Q: What does PBE+U give for EuCo<sub>3</sub>Ni<sub>2</sub>P<sub>3</sub> (space group #63)?
A: The formation energy is -0.73 eV/atom.

Task: estimate the TPSS result for RuIr (space group #221).
Answer: formation energy 0.60 eV/atom

Q: What does WC give for Sc<sub>2</sub>Bi<sub>2</sub>As<sub>3</sub>I<sub>3</sub> (space group #12) (remark: doubtful: it includes the strain energy of another functional's geometry)?
A: The formation energy is -0.74 eV/atom.

Q: What does DFT (PBEsol) give for Pb<sub>3</sub>Ge<sub>5</sub> (space group #6)?
A: The formation energy is 0.20 eV/atom.

Task: estimate the LAK result for cubic PbZrO<sub>3</sub>.
Answer: formation energy -2.81 eV/atom

Task: estimate the DFT (PBEsol) result for Y<sub>3</sub>Sc<sub>4</sub>N<sub>7</sub> (space group #160).
Answer: formation energy -1.92 eV/atom

Q: What does r2SCAN meta-GGA give for Sb<sub>7</sub>GaAs<sub>8</sub> (space group #6) (remark: doubtful: it includes the strain energy of another functional's geometry)?
A: The formation energy is 0.02 eV/atom.

Task: estimate the PET-OMat-S (machine-learned potential) result for Sr<sub>2</sub>Zr<sub>2</sub>Sb<sub>3</sub>Cl<sub>3</sub> (space group #38).
Answer: formation energy -1.20 eV/atom

Task: estimate the MACE-MPA-0 (machine-learned potential) result for CuGaPCl (space group #25) (remark: doubtful: it includes the strain energy of another functional's geometry).
Answer: formation energy -0.21 eV/atom

Q: What does SevenNet-l3i5 (machine-learned potential) give for RbAgBr<sub>2</sub> (space group #164)?
A: The formation energy is -1.07 eV/atom.

Q: What does PBE+D3(BJ) give for NbW2MoSe8 (space group P-6m2)?
A: The formation energy is -0.65 eV/atom.

Task: estimate the DFT-LDA result for Ti<sub>2</sub>MoCu<sub>3</sub> (space group #156).
Answer: formation energy 0.15 eV/atom

Task: estimate the revPBE result for HfZrTaN<sub>3</sub> (space group #164) (remark: doubtful: it includes the strain energy of another functional's geometry).
Answer: formation energy -1.31 eV/atom

Task: estimate the MACE-MPA-0 (machine-learned potential) result for CuCdAlO<sub>3</sub> (space group #156).
Answer: formation energy -1.53 eV/atom

Q: What does DFT (PBE) give for Na<sub>2</sub>SO (space group #157)?
A: The formation energy is -1.02 eV/atom.

Task: estimate the r2SCAN meta-GGA result for Cr<sub>3</sub>MoO<sub>12</sub> (space group #99).
Answer: formation energy -1.59 eV/atom

Q: What does optB88-vdW give for ThSbSe (space group #129) (remark: doubtful: it includes the strain energy of another functional's geometry)?
A: The formation energy is -1.31 eV/atom.

Task: estimate the LAK result for PtNiSi<sub>2</sub> (space group #31) (remark: doubtful: it includes the strain energy of another functional's geometry).
Answer: formation energy -0.45 eV/atom

Task: estimate the PBEsol+D3(BJ) result for Hg2BiBr (space group R3m) (remark: doubtful: it includes the strain energy of another functional's geometry).
Answer: formation energy -0.06 eV/atom

Task: estimate the PET-OMat-S (machine-learned potential) result for VN (space group P63/mmc) (started as NiAs type).
Answer: formation energy -1.10 eV/atom
Experimentally, VN (Fm-3m) has a formation enthalpy of -52 kcal/mol, or -1.13 eV/atom (298 K).

Q: What does vdW-DF-cx give for YLuO<sub>3</sub> (space group #140)?
A: The formation energy is -3.53 eV/atom.

Q: What does DFT (PBE) give for Ti2Fe12Ni9Si6 (space group Fm-3m)?
A: The formation energy is -0.20 eV/atom.

Q: What does r2SCAN meta-GGA give for Pb<sub>3</sub>C<sub>2</sub>Ge (space group #156)?
A: The formation energy is 1.12 eV/atom.

Task: estimate the MACE-MPA-0 (machine-learned potential) result for TaSnS<sub>4</sub> (space group #65).
Answer: formation energy -0.57 eV/atom

Task: estimate the PBE+D3(BJ) result for WVS3Te (space group No. 31).
Answer: formation energy -0.74 eV/atom

Q: What does DFT (PBE) give for SnSi2Ge3 (space group Cc)?
A: The formation energy is 0.05 eV/atom.

Q: What does SCAN give for YAlO3 (space group Cm) (remark: doubtful: it includes the strain energy of another functional's geometry)?
A: The formation energy is -3.47 eV/atom.
Experimentally, YAlO3 (perovskite, Pnma) has a formation enthalpy of -1813.4 kJ/mol (298 K).

Task: estimate the r2SCAN meta-GGA result for Cs<sub>4</sub>SnO<sub>4</sub> (space group #15) (remark: doubtful: it includes the strain energy of another functional's geometry).
Answer: formation energy -1.62 eV/atom

Task: estimate the DFT (PBEsol) result for L10 NiCu.
Answer: formation energy 0.05 eV/atom

Q: What does DFT (PBE) give for Mg3ZnS4 (space group P-6m2)?
A: The formation energy is -1.15 eV/atom.

Task: estimate the optB88-vdW result for α-Ge<sub>3</sub>N<sub>4</sub> (remark: doubtful: it includes the strain energy of another functional's geometry).
Answer: formation energy -0.13 eV/atom
In the lab, Ge3N4 (phase not stated) shows a formation enthalpy of -65.27 kJ/mol, or -0.09664 eV/atom (298 K).

Task: estimate the SevenNet-0 (machine-learned potential) result for TiSnSi<sub>2</sub>O<sub>8</sub> (space group #47).
Answer: formation energy -2.39 eV/atom